crystal; space group; case; method; remark; E_vac − E_CBM [eV]
Cd₂ZnBe₃Se₃Te₃(101̄0) surface; P31m; 6.1 Å thick; sX-LDA; -; 3.58
NaAsS2; C2/c; (001) surface, 13.7 Å film; HSE06; -; 3.56
CeS2; P4/nmm; (100) surface, 12.0 Å film; BEEF-vdW; -; 6.46
MgZn3Te4; P3m1; (11-20) surface, 10.8 Å film; r2SCAN; -; 3.12
RbHS(0 1 0) surface; P2₁/m; 10.1 Å thick; HSE06; -; 1.41
GeSi₃(1 1 0) surface; I4̄2d; H-capped slab of thickness 11.6 Å; r2SCAN; -; 3.52
CdGa2SnO6; C2/c; (001) surface, 5.5 Å film; LDA; -; 5.20
TlAcSe₂(112̄0) surface; R3̄m; 13.5 Å thick; PBEsol; -; 2.54
Pb₄O₂SBr₂(0 1 0) surface; C2/m; 8.1 Å thick; HISS; -; 2.72
PbS2; Pnnm; (001) surface, 10.9 Å film; MS2; -; 3.81
InHgPSe(112̄0) surface; R3m; 12.6 Å thick; r2SCAN+SOC; -; 4.54
Ga2Te5; C2/m; sheet, 1 layer; PBEsol+D3(BJ); -; 3.82
PbF3; -; (001) film, about 9 Å thick; HISS; -; 5.49
β-RbSiH₃(1 0 0) surface; -; 13.8 Å thick; HSE06; -; 1.64
RbIF; -; thin (101)-oriented layer, thickness t ≈ 8 Å (ordered-cell indices), Cs substitution at the outermost Rb sites; HLE17; -; 3.34
Zn₃HgCdTe₅(0 1 0) surface; Cm; 8.8 Å thick; HSE06; -; 3.48
TlAg₂AsS₄(0 0 1) surface; I222; 12.1 Å thick; HSE06; -; 3.80
TiIrGe; Pnma; (010) surface, 7.9 Å film; r2SCAN; -; 4.47
SnMgSi₂O₆; R3; 2D sheet, layer number N = 1; LDA; doubtful; 0.66
Cd2HgS2Se; Imm2; (010) surface, 4.2 Å film; HSE06; -; 3.65
Al₂InAs₃(1 0 0) surface; Pmn2₁; 4.1 Å thick; rev-vdW-DF2; -; 3.60
K2HgSnSe4; I-42m; (001) surface, 10.4 Å film; MS1; -; 5.31
Li2BaCaP2; P-3m1; (11-20) surface, 6.6 Å film; sX-LDA; -; 2.71
In3AsS3; Cm; (010) surface, 8.1 Å film; rMS-RPBEl; -; 4.10